{"compound": "intermediate of the gas-phase ligand exchange Rh(C2H4)2(acac) + AlCl3 → Rh(C2H4)2Cl + Al(acac)Cl2", "system": "singlet, with both the old and the new bonds; acac: acetylacetonate", "method": "ωB97X-D3(BJ)", "Al–O distance (bond formed in the reaction) [Å]": 1.88, "Mayer bond index of the Al-O bond that the reaction creates": 1.18}